First-principles data

crystal & symmetry & case & theory & remark & result \\
\hline
monoclinic hafnia & P2$_1$/c & complex of oxygen-site carbon and hafnium-site barium, charge +1, spin 1/2, on the O site with 3 Hf at a mean 2.08 Å, about C1 symmetry, nucleus: O with 1 C at 1.42 Å and 3 Hf at 2.21 to 2.35 Å, 1.42 Å from the atom with the most spin & PBEsol on HSE06 geometries & this charge is never the stable one & isotropic ¹⁷O hyperfine coupling a -6.97 MHz; axial ¹⁷O hyperfine coupling b (A∥ = a + 2b) -14.0 MHz; quadrupole coupling eQVzz/h of ¹⁷O -7.01 MHz; net spin on the atom (in its Voronoi cell) 0.090 electrons \\
sapphire (aluminum oxide) & - & complex of aluminum-site germanium and oxygen-site chlorine, charge +1, spin 1/2, about C1 symmetry, nucleus: O with 3 Al at 1.85 to 2.01 Å and 1 Ge at 2.18 Å, 2.18 Å from the atom with the most spin & DD-PBE0 on HSE06 geometries & this charge is never the stable one & isotropic ¹⁷O hyperfine coupling a -54.5 MHz; axial ¹⁷O hyperfine coupling b (A∥ = a + 2b) -12.2 MHz; net spin on the atom (in its Voronoi cell) 0.073 electrons \\
monoclinic zirconium dioxide & P2$_1$/c & complex of zirconium-site tantalum and zirconium-site scandium, charge +1, spin 1/2, about C1 symmetry, nucleus: O with 3 Zr at 2.05 to 2.20 Å, 2.71 Å from the atom with the most spin & DD-PBE0 on HSE06 geometries & - & isotropic ¹⁷O hyperfine coupling a -9.99 MHz; axial ¹⁷O hyperfine coupling b (A∥ = a + 2b) -10.2 MHz; quadrupole coupling eQVzz/h of ¹⁷O -1.56 MHz; net spin on the atom (in its Voronoi cell) 0.059 electrons \\